compound & symmetry & case & method & ionization potential (IP) [eV] \\
\hline
monoclinic Ge$_2$Si$_3$ & C2/c & (001)-oriented surface, 15.5 Å film, hydrogen-capped & BLYP & 5.5 \\